Crystal, Space group, Case, Theory, Remark, Result
Co3Fe, C2/m, "biaxial ε_∥ = +1.2%, (001) plane", DFT (PBEsol), -, d_max from Co to its first coordination shell 2.507 angstrom; strain along the (001) plane normal -1.239 %
FeCo7, Cmm2, uniaxial [010] strain of +2%, DFT (PBE), -, d_max from Co to its first coordination shell 2.560 angstrom; mean lateral strain ε_lat -0.413 %
FeCo2Ni3, P2/m, +1% biaxial strain in the (001) plane, DFT-LDA, -, d_max from Co to its first coordination shell 2.475 angstrom; strain along the (001) plane normal -0.558 %
CoCuTe3, C2/m, "biaxial ε_∥ = -1%, (001) plane", rev-vdW-DF2, -, d_max from Co to its first coordination shell 2.563 angstrom; strain along the (001) plane normal 1.221 %
cobalt aluminide (CoAl), Cm, "biaxial ε_∥ = +2%, (010) plane", DFT (PBEsol), -, d_max from Co to its first coordination shell 2.923 angstrom; strain along the (010) plane normal -1.465 %
Fe4Co2PtNi, Amm2, uniaxial [100] strain of -1.2%, DFT (PBEsol), -, d_max from Co to its first coordination shell 2.878 angstrom; mean lateral strain ε_lat 0.415 %
Co2Al13Cd, Amm2, "biaxial ε_∥ = +0.5%, (001) plane", DFT (PBE), -, d_max from Co to its first coordination shell 2.788 angstrom; strain along the (001) plane normal -0.651 %
RuRhCo2, Cmmm, "biaxial ε_∥ = -0.8%, (001) plane", DFT (PBEsol), -, d_max from Co to its first coordination shell 2.590 angstrom; strain along the (001) plane normal 0.556 %
WMoRu2Co4, Amm2, "biaxial ε_∥ = +1%, (001) plane", DFT (PBEsol), -, d_max from Co to its first coordination shell 2.665 angstrom; strain along the (001) plane normal -0.684 %
RhCo3, Cmmm, "biaxial ε_∥ = +0.8%, (010) plane", DFT (PBE), -, d_max from Co to its first coordination shell 2.606 angstrom; strain along the (010) plane normal -0.994 %
CoAu2CuSn4, P2/m, uniaxial [001] strain of +1.5%, DFT (r2SCAN), -, d_max from Co to its first coordination shell 2.642 angstrom; mean lateral strain ε_lat -0.457 %
CoNiGe2, Pmc21, -1% uniaxial strain along [010], DFT-LDA, -, d_max from Co to its first coordination shell 2.792 angstrom; mean lateral strain ε_lat 0.331 %
Ru3Co5, Pmm2, "biaxial ε_∥ = +3%, (010) plane", DFT-LDA, -, d_max from Co to its first coordination shell 2.673 angstrom; strain along the (010) plane normal -1.680 %
Ce2CoAgIn, Pmc2_1, "biaxial ε_∥ = -1%, (100) plane", DFT (PBE), -, d_max from Co to its first coordination shell 2.834 angstrom; strain along the (100) plane normal 1.218 %
RuCo5, P2/m, uniaxial [010] strain of +1%, DFT (PBE), -, d_max from Co to its first coordination shell 2.573 angstrom; mean lateral strain ε_lat -0.303 %
La2Co3, Cmce, -, DFT (PBEsol), -, d_max from Co to its first coordination shell 2.411 angstrom
MnCoNi2, Pmmm, uniaxial [001] strain of -1.5%, DFT (PBE), -, d_max from Co to its first coordination shell 2.506 angstrom; mean lateral strain ε_lat 0.329 %
Ti2Ta2NbCo5, P4/mmm, "biaxial ε_∥ = +1.5%, (110) plane", DFT (PBEsol), doubtful, d_max from Co to its first coordination shell 3.085 angstrom
Fe3Co3PtNi5, Pm, uniaxial [001] strain of -2.4%, DFT (PBEsol), -, d_max from Co to its first coordination shell 2.606 angstrom; mean lateral strain ε_lat 0.888 %
FeCoNi2B2, Fmm2, uniaxial [010] strain of -2.4%, DFT (PBEsol), -, d_max from Co to its first coordination shell 2.671 angstrom; mean lateral strain ε_lat 0.780 %
CoNiSi2, Pmn2_1, -, DFT-LDA, -, d_max from Co to its first coordination shell 2.691 angstrom
Fe6Co5Ni, Cmmm, "biaxial ε_∥ = +0.5%, (001) plane", DFT (r2SCAN), -, d_max from Co to its first coordination shell 2.470 angstrom; strain along the (001) plane normal -0.539 %
RuCo4Si10, Immm, "biaxial ε_∥ = +1.5%, (001) plane", DFT (PBE), -, d_max from Co to its first coordination shell 2.350 angstrom; strain along the (001) plane normal -1.888 %
W2CoPt, Pmm2, P = 4 GPa, DFT (r2SCAN), -, d_max from Co to its first coordination shell 2.795 angstrom; ΔV/V_0 -1.254 %
CoAgCu2, Pmm2, +1.6% uniaxial strain along [001], DFT (PBEsol), -, d_max from Co to its first coordination shell 2.692 angstrom
VCoAg, Imm2, "biaxial ε_∥ = +1.5%, (001) plane", DFT (PBE), doubtful, d_max from Co to its first coordination shell 2.405 angstrom; strain along the (001) plane normal -1.908 %
IrCoSi2, P21, +3.6% biaxial strain in the (001) plane, DFT (PBEsol), -, d_max from Co to its first coordination shell 2.984 angstrom; strain along the (001) plane normal -3.707 %
Co3Cu3Sn2, Pmm2, uniaxial [010] strain of -1.5%, DFT (PBEsol), -, d_max from Co to its first coordination shell 2.799 angstrom; mean lateral strain ε_lat 0.551 %
FeCoB, Ima2, "biaxial ε_∥ = -0.75%, (001) plane", DFT-LDA, -, d_max from Co to its first coordination shell 2.620 angstrom; strain along the (001) plane normal 0.688 %
Co4Pt3Pd, Pmmm, -, DFT (PBEsol), -, d_max from Co to its first coordination shell 2.663 angstrom
Ru3Co, Imm2, -, DFT (PBEsol), -, d_max from Co to its first coordination shell 2.664 angstrom
Ag3CuCo2Sn2, Amm2, -, DFT (PBEsol), -, d_max from Co to its first coordination shell 2.867 angstrom